First-principles data

r²SCAN predicts that the (0001) surface of BaGdO2 in R-3m has a surface energy of 0.4 J/m².

r²SCAN predicts that Li3SbS4 in Pmn2_1 has a volume of 22 Å³ per atom.

r²SCAN gives AcTe2S in Cmcm a shear modulus of 21 GPa and a Young's modulus of 53 GPa.

r²SCAN gives the (101) facet of Nb4V2Si5 in Ibam a surface energy of 2.3 J/m².

r2SCAN+rVV10 predicts that Mo3N2 in Immm has a shear modulus of 169 GPa and a Young's modulus of 437 GPa.

r2SCAN+U predicts that Cu8Al15SbO32 in C2/m has a bulk modulus of 196 GPa.

rev-vdW-DF2 gives nevskite (BiSe) in P-3m1 a calculated band gap of 0.0 eV.

r²SCAN gives K3SbSe3 in P2_13 an electronic permittivity by r2SCAN of 4.13.

r²SCAN predicts that the (100) facet of Hf2InGa2 in P4/mbm has a work function of 4.3 eV.

r²SCAN gives ReOs in Pmma (no spin) a density of 21.82 g/cm³, a cohesive energy of 7.93 eV/atom and a states at Fermi level of 0.654 per eV per atom.

r2SCAN+rVV10 gives Bi2I4O13 in P2_12_12_1 a bulk modulus of 45 GPa.

r²SCAN gives As2O5 in P4_12_12 a static permittivity behind the polarons of 9.0 and a mean energy of the longitudinal polar phonons of 75 meV.